Simulation summary

Task: estimate the r2SCAN on HSE06 geometries result for the Sc-Ta pair (ScHf–TaHf) in m-HfO2 (charge -1, spin 1/2, about C1 symmetry, nucleus: Hf with 7 O at 2.05 to 2.25 Å, 3.44 Å from the atom with the most spin) (remark: hardly checked against measurements for such a metal; the isotropic part lacks core polarization).
Answer: isotropic ¹⁷⁷Hf hyperfine coupling a 12.9 MHz and axial ¹⁷⁷Hf hyperfine coupling b (A∥ = a + 2b) 0.42 MHz

Task: estimate the PBEsol on HSE06 geometries result for the La-Y pair (LaZr–YHf) in HfZrO4 in Pc, No. 7 (polar orthorhombic phase, Hf and Zr in alternate (001) planes, charge -1, spin 1/2, about C1 symmetry, nucleus: Hf with 7 O at 2.01 to 2.34 Å, 2.06 Å from the atom with the most spin) (remark: this charge is never the stable one; the isotropic part lacks core polarization).
Answer: isotropic ¹⁷⁷Hf hyperfine coupling a -15.8 MHz and axial ¹⁷⁷Hf hyperfine coupling b (A∥ = a + 2b) -0.74 MHz